First-principles data

With r²SCAN, we obtain for hexagonal Ti$_{3}$SiC$_{3}$ in #186 a K$_{0}$ of 216 GPa. Calculations on tetragonal Ta$_{5}$Sb$_{4}$ in #87 with r²SCAN yield a K$_{0}$ of 111 GPa.